Computed values

Within HSE06, Zr4Rh4BiSb3 (space group P-43m) (remark: doubtful: it includes the strain energy of another functional's geometry) is found to have a mixing energy relative to ZrRhSb and ZrRhBi in the F-43m structure of 1.701 meV/atom.